Task: estimate the r²SCAN with HSE06 band edges result for a Ga-on-Sr antisite (GaSr) in Sr5Ga6O14 (space group P2_1/c, monoclinic) (site 4e at 0.16 0.09 0.47).
Answer: donor level (+/0) above Ev 2.96 eV, donor level (+/0) below Ec 1.80 eV, acceptor level (0/-) above Ev 3.25 eV and acceptor level (0/-) below Ec 1.52 eV

Q: What does DD-RSH-CAM give for interstitial H in Y2Mo3O12 (space group P-421m) (remark: further charges may be stable)?
A: The donor level (+/0) above Ev is 5.20 eV and the donor level (+/0) below Ec is 1.85 eV.

Q: What does HSE give for Al on Ga's site next to C on O's site in β-Ga2O3 (space group C2/m) (remark: Al_Ga–C_O(+2) has rearranged away from the named sites; the host may rearrange around Al_Ga–C_O(+2))?
A: The transition level (2+/0) above Ev is 2.45 eV and the transition level (2+/0) below Ec is 1.74 eV.

Q: What does HSE give for Sn at the In position (SnIn) in Ag2In2Te3S (space group C2, monoclinic)?
A: The donor level (+/0) above Ev is 0.97 eV and the donor level (+/0) below Ec is 0.09 eV.

Q: What does r²SCAN with HSE06 band edges give for vanadium at the Ga position in In3GaN4 (space group Cm, monoclinic) (remark: further charges may be stable)?
A: The double donor level (2+/+) above Ev is 0.98 eV, the double donor level (2+/+) below Ec is 0.03 eV, the donor level (+/0) above Ev is 1.00 eV and the donor level (+/0) below Ec is 0.01 eV.

Q: What does HSE give for a pair made of a substitutional Si impurity and an interstitial H atom (Si_Ge–H_i) in germanium?
A: The transition level (+/-) above Ev is 0.29 eV and the transition level (+/-) below Ec is 0.46 eV.

Task: estimate the r²SCAN with HSE06 band edges result for an interstitial H atom (H_i) in KNaS (space group Pnma, orthorhombic).
Answer: donor level (+/0) above Ev 2.01 eV and donor level (+/0) below Ec 1.60 eV

Task: estimate the DD-RSH-CAM result for an Y-on-Sr antisite (YSr) in SrY2Si3O10 (space group P-1, triclinic).
Answer: triple acceptor level (2-/3-) above Ev 8.50 eV and triple acceptor level (2-/3-) below Ec 0.36 eV

Q: What does HSE give for Al on Si's site in ZnGa2SiAs4 (space group I-42m)?
A: The acceptor level (0/-) above Ev is 0.02 eV and the acceptor level (0/-) below Ec is 1.66 eV.

Task: estimate the r²SCAN with HSE06 band edges result for Mg at the Ga position (MgGa) in La3GaO6 (space group Cmc2_1, orthorhombic).
Answer: acceptor level (0/-) above Ev 1.00 eV and acceptor level (0/-) below Ec 4.48 eV

Task: estimate the PBE0 result for a pair made of Ti at the Hf position and an interstitial N atom (Ti_Hf–N_i) in m-hafnium dioxide (remark: Ti_Hf–N_i(+5) may not be converged; Ti_Hf–N_i can rearrange into a lower defect).
Answer: transition level (5+/3+) above Ev 0.69 eV

Task: estimate the HSE result for a S-site vacancy (VS) in Ag2HgSiSe2S2 (space group Fmm2, orthorhombic) (remark: further charges may be stable).
Answer: transition level (2+/0) above Ev 0.54 eV and transition level (2+/0) below Ec 0.52 eV